[SCAN+rVV10] KAuCdS2 in P2/c: electron band mass = 0.42 m₀
[PBEsol] HfSSe, two-dimensional structure (remark: doubtful: the result may have an error that comes from the set-up or the analysis): electron band mass = 0.36 m₀
[r2SCAN+D4] Sr5N2Se2 in C2/m: electron band mass = 0.28 m₀
[HSE06] InGa2AlAs4 in C2: electron band mass = 0.07 m₀